Simulation summary

diamond cubic Si (Fd-3m), B on Si's site next to interstitial Mn, net spin 5 μB at charge +1 and 4 μB at charge 0; r2SCAN meta-GGA (remark: such energies were too low in their lab check); E_em for electron capture at q = +1 (vertical, if radiative): 0.34 eV; vertical optical transition energy for electron ionization at q = 0: 0.47 eV; photon energy of vertical emission on hole capture at charge 0, if radiative: 0.30 eV; E_opt (vertical), hole photoionization to the valence band from charge +1: 0.43 eV
monoclinic zirconium oxide, complex formed by Al at the Zr position and C at the O position, charge +2, spin 1/2, on the O site with 3 Zr at a mean 2.09 Å, about C1 symmetry, nucleus: C with 2 O at 1.34 to 1.38 Å, 1 Al at 1.94 Å and 1 Zr at 2.63 Å, part of the defect and with the most spin; r2SCAN on HSE06 geometries (remark: in a test radical the isotropic part was over 25% off the all-electron value); ¹³C isotropic hyperfine parameter a_iso: 101 MHz; dipolar ¹³C hyperfine coupling constant T (A∥ = a_iso + 2T): 55.3 MHz
the reaction Al(acac)(CH3)* → Al(acac)* + CH3* on Ru(10-11), acac: acetylacetonate; RPBE//rev-vdW-DF2 (remark: this method puts whole depositions too far uphill); reaction energy for separately adsorbed reactants and products: 0.36 eV
amorphous In-Ga-Zn oxide (In:Ga:Zn = 10:1:1), O atom (bonded to 2 In and 1 Ga at 1.85 to 2.11 Å), defect-free, quenched sample 7; LAK on r2SCAN geometries (remark: such values missed their lab check; a learned potential made the glass); nuclear quadrupole coupling constant C_Q of ¹⁷O: 4.24 MHz
disilicon dinitride oxide (Cmc21, No. 36), Mn at the Si position, charge -2, spin 5/2, about C1 symmetry; DD-PBE0 on HSE06 geometries; total spin-up minus spin-down population of the Mn atoms: 4.57 electrons; total spin-up minus spin-down population of the N atoms: 0.24 electrons; total spin-up minus spin-down population of the O atoms: 0.11 electrons; total spin-up minus spin-down population of the Si atoms: 0.09 electrons
bare rutile SnO2(110), F atom (in F5Mo; bonded to Mo, and to Sn of the surface) of reacted MoF6 (split into F5Mo (on O and Sn) and F (on Sn)), coverage 0.78 per nm²; r2SCAN ΔSCF on r2SCAN+rVV10 geometries (remark: not checked against measurements; other products may be lower; less sure, as electrons probably drifted into a level that the hole pulls down); F 1s XPS chemical shift referenced to the F atom bonded to Mo in the free MoF6 molecule: -1.10 eV; F 1s BE shift due to final-state effects, referenced to F bound to Mo in MoF6 vapor: -1.03 eV
amorphous In-Ga-Zn-O (In:Ga:Zn = 1:4:1), O atom (bonded to 3 Ga and 1 Zn; 2.85 Å from the defect) at an O vacancy holding two H (charge +2; as one H on metal and a hydroxyl; the missing O was bonded to 1 In, 1 Ga and 1 Zn; nearest metals Ga at 2.1 Å, Zn at 2.2 Å, In at 2.7 Å, Ga at 2.8 Å and Zn at 3.1 Å); r2SCAN meta-GGA (remark: not checked against measurements; a learned potential made the glass; without the cell's charged background, about 0.2 eV higher per unit of positive charge; with the core hole its sign may differ); initial-state contribution to the O 1s binding energy shift from the average over O atoms in the defect-free film: 0.00 eV; O 1s BE shift (initial state only, same atom, defective minus pristine): 0.16 eV
pristine (111) facet of Al, ordered monolayer of the sulfonic acid C12H26O3S (R-SO3H → RSO3* + ½ H2, R = dodecyl), 4.15 molecules per nm², 2 per cell; rev-vdW-DF2; number of gauche defects in the tails: 0 per cell; mean number of surface anchoring bonds: 2 per molecule; average O–Al bond length (molecule–surface): 1.96 Å